## rhombohedral barium metatitanate, Cd atom occupying a Ti lattice site
r²SCAN results
distance from the Cd atom to its nearest neighbour, O (charge 0): 2.19 Å
displacement of the Cd atom from the lattice site (charge 0): 0.12 Å